First-principles data

Ga5Al2As5Sb2 [P1], Hg substituting for Ga (site 1 of 5), 1 in 10 by r2SCAN+SOC (remark: doubtful: it includes the strain energy of another functional's geometry) => energy of substitution 1.33 eV
HfWSi [Pnma], Sb substituting for Si, 1 in 8 by AM05 (remark: doubtful: it includes the strain energy of another functional's geometry) => energy of substitution 2.45 eV
In$_4$PAsSb$_2$ [Amm2, #38], S-on-As substitution ($\mathrm{S_{As}}$), 1 in 4 by DFT-PBEsol => energy of substitution -0.19 eV
hexagonal perovskite Ba$_5$Ta$_4$O$_{15}$, Re-on-Ta substitution ($\mathrm{Re_{Ta}}$) (3-fold site), 1 in 4 by DFT-r2SCAN (remark: doubtful) => energy of substitution 5.73 eV
TiWAl$_6$ [C2/m, #12], Hf-on-Ti substitution ($\mathrm{Hf_{Ti}}$), 1 in 6 by vdW-DF-cx (remark: doubtful: it includes the strain energy of another functional's geometry) => energy of substitution 0.22 eV
Rb$_2$NiF$_5$ [P4/mmm, #123], Ba-on-Rb substitution ($\mathrm{Ba_{Rb}}$), 1 in 8 by r2SCAN+rVV10 => energy of substitution -4.13 eV
Cr3Si-type Nb$_3$Rh, Ta-on-Nb substitution ($\mathrm{Ta_{Nb}}$), 1 in 24 by N12 (remark: doubtful: it includes the strain energy of another functional's geometry) => energy of substitution -0.03 eV
Sc$_2$GaAl$_3$N$_6$ [P4mm, #99], Ca-on-Sc substitution ($\mathrm{Ca_{Sc}}$) (site 1 of 2), 1 in 8 by DFT (LDA) (remark: doubtful: it includes the strain energy of another functional's geometry) => energy of substitution 4.24 eV